Computed values

PdPt5Si3 in C2, (100)-oriented surface, 18.4 Å film by GGA-PBE -> mean distance to the nearest neighbour 2.451 Å, distance between the film's outermost nuclei 16.36 Å, shortest distance between two atoms 2.397 Å
chromium tantalate (CrTaO4) in Cmmm, (010)-oriented surface, 13.1 Å film by GGA-PBEsol -> mean distance to the nearest neighbour 1.940 Å, distance between the film's outermost nuclei 12.42 Å, shortest distance between two atoms 1.891 Å
Ni2PtFe3 in C2/m, (100)-oriented surface, 7.7 Å film by GGA-PBEsol -> mean distance to the nearest neighbour 2.425 Å, distance between the film's outermost nuclei 6.169 Å, shortest distance between two atoms 2.360 Å
ferroelectric lithium tantalate, (11-20)-oriented surface, 10.3 Å film by GGA-PBEsol -> mean distance to the nearest neighbour 1.887 Å, distance between the film's outermost nuclei 9.661 Å, shortest distance between two atoms 1.782 Å
CuAl2-type chromium diantimonide, (101)-oriented surface, 4.2 Å film by GGA-PBEsol -> mean distance to the nearest neighbour 2.894 Å, distance between the film's outermost nuclei 2.829 Å, shortest distance between two atoms 2.829 Å
CaSrPCl in P4/mmm, (110)-oriented surface, 15.2 Å film by r²SCAN -> mean distance to the nearest neighbour 2.879 Å, distance between the film's outermost nuclei 12.49 Å, shortest distance between two atoms 2.877 Å
cadmium silicon phosphide (CdSiP2) in R3m, (11-20)-oriented surface, 3.9 Å film by GGA-PBEsol -> mean distance to the nearest neighbour 2.249 Å, distance between the film's outermost nuclei 2.982 Å, shortest distance between two atoms 2.161 Å
CoAgAl2 in P4/mmm, (110) surface, 6.1 Å film by GGA-PBEsol -> mean distance to the nearest neighbour 2.515 Å, distance between the film's outermost nuclei 4.143 Å, shortest distance between two atoms 2.373 Å
lead telluride (PbTe), (001) film, about 10 Å thick, with Cd for the outermost Pb by GGA-PBEsol -> mean distance to the nearest neighbour 3.062 Å, height between the outermost atoms 6.434 Å, distance from a replaced site to the nearest atom of the rest of the film 2.909 Å
Ni3Fe2Mn in Pmmm, (110)-oriented surface, 8.1 Å film by GGA-PBEsol -> mean distance to the nearest neighbour 2.411 Å, distance between the film's outermost nuclei 6.533 Å, shortest distance between two atoms 2.358 Å
VAlC2 in P63mc, (10-10)-oriented surface, 8.6 Å film by GGA-PBEsol -> mean distance to the nearest neighbour 1.934 Å, distance between the film's outermost nuclei 7.336 Å, shortest distance between two atoms 1.851 Å
PtNiSi2 in Pmn21, (100) surface, 7.0 Å film by GGA-PBE -> mean distance to the nearest neighbour 2.321 Å, distance between the film's outermost nuclei 5.238 Å, shortest distance between two atoms 2.245 Å
In2GaAs3 in I-4m2, (100) surface, 6.3 Å film by GGA-PBEsol -> mean distance to the nearest neighbour 2.552 Å, distance between the film's outermost nuclei 4.819 Å, shortest distance between two atoms 2.458 Å
PtSeTe in P3m1, (11-20)-oriented surface, 5.9 Å film by GGA-PBEsol -> mean distance to the nearest neighbour 2.510 Å, distance between the film's outermost nuclei 3.723 Å, shortest distance between two atoms 2.430 Å
Al2Ni2Co in Imm2, (010)-oriented surface, 3.5 Å film by GGA-PBE -> mean distance to the nearest neighbour 2.390 Å, distance between the film's outermost nuclei 1.982 Å, shortest distance between two atoms 2.375 Å
Si2GeSn in Cm, (010) surface, 10.3 Å film by GGA-PBEsol -> mean distance to the nearest neighbour 2.527 Å, distance between the film's outermost nuclei 8.474 Å, shortest distance between two atoms 2.403 Å